First-principles data

formula & symmetry & method & mixing enthalpy with respect to P$\bar{6}$m2 Sr$_{2}$Ag$_{2}$PSb and P$\bar{6}$m2 Sr$_{2}$Au$_{2}$PSb [meV atom⁻¹] \\
\hline
Sr$_{2}$AgAuPSb & Cm & HSE12s & 3.833 \\